DFT-HSE06 predicts that a (10-10) film of Ti3Nb3GeSi2 (~12 Å thick, indexed on the ordered crystal's axes, outermost Si replaced by Pt) has a work function Φ of 4.2 eV.